DFT results

Calculations on Ru2Al3 in #139 (at 7.5 GPa) with CHGNet 0.3.0 (machine-learned potential) yield an average volume per atom of 13.3 Å3/atom.
With GGA-PBEsol, we obtain for LaPtPdIn2 in #129 a density of 10.10 g/cm3 and a mean distance to the closest neighbouring atom of 2.795 Å.
With r²SCAN, we obtain for ordered Si0.25Ge0.75 in #122 a density of 4.634 g/cm3, a mean distance to the closest neighbouring atom of 2.415 Å, a cell length a of 5.607 Å, a c-axis lattice parameter of 11.21 Å and a mean Si-site bond distance (CN = 4) of 2.402 Å.
Calculations on Ba3Sc4O9 in #148 with GW (G₀W₀@PBEsol) yield a theoretical minimum direct energy gap of 5.544 eV.
Calculations on ordered In0.5Al0.5P0.25As0.75 in #65 (at 8 GPa) with PET-OMat-S (machine-learned potential) yield an average volume per atom of 19.0 Å3/atom.
Calculations on In2CN2O2 in #194 with GGA-PBEsol yield a me* of 0.41 m_0.
With HSE06+BSE, we obtain for BNH5I in Cmc21 a median of the optical transition energies of 7.292 eV.
Calculations on K2H4CoS2O10 in #2 with HSE12s yield a theoretical band gap of 6.57 eV.
With SOGGA, we obtain for Mn5Co6Ga in #65 (remark: doubtful: it includes the strain energy of another functional's geometry) an enthalpy of formation of -0.08 eV/atom.
Calculations on ordered In0.375Ga0.625Se0.625S0.375 in #156 (at 0.5 GPa) with HSE06+D3 yield a theoretical minimum direct energy gap of 1.701 eV.
With GGA-PBEsol, we obtain for WCo5 in Cmmm a maximum distance from Co to its first-shell neighbors of 2.521 Å.
With GW (G₀W₀@HSE06), we obtain for InBrI2 in #2 (at 4 GPa) a theoretical band gap of 2.37 eV.
With BEEF-vdW, we obtain for ReMn2Ga in Fm-3m (remark: without LO-TO splitting) a maximum zone-center phonon frequency (no LO-TO splitting) of 303 cm^-1.
Calculations on Sr3MoO6 in #12 (-2.25% uniaxial strain along [010], other dimensions held) with HSE yield a mean distance to the closest neighbouring atom of 2.074 Å, a shortest Mo–neighbor distance in the first coordination shell of 1.903 Å and a maximum distance from Mo to its first-shell neighbors of 1.918 Å.
With HSE, we obtain for Zn3Mn3Se2Te4 in #156 (remark: doubtful: it includes the strain energy of another functional's geometry) an enthalpy of formation of -0.68 eV/atom.
With PET-OMat-S (machine-learned potential), we obtain for Mn7Pb in #225 an average volume per atom of 13.3 Å3/atom.